Computed values

Q: What does RPBE at r2SCAN's lattice give for a Be interstitial in α-GaN (charge +2, C3v symmetry, local vibrational mode: the 3rd highest of 3, 2-fold degenerate, in a phonon gap) (remark: its lab check passed, but had no case like this)?
A: The mode frequency (harmonic) is 444 1/cm.

Task: estimate the RPBE result for C at the coincidence interface of Cu(111) with W(110) (one solute atom per 1.11 nm², matched at 10:8 surface cells, rotated by 5.3°, W strained by -0.3% and -2.3%) (remark: the same calculation in r2SCAN missed its lab check; an idealized interface, with no sites tried inside the W; the conductor would break within itself first).
Answer: Rice-Wang ΔW_sep per solute, solute retained on the cleaved Cu surface (< 0 embrittling) 1.72 eV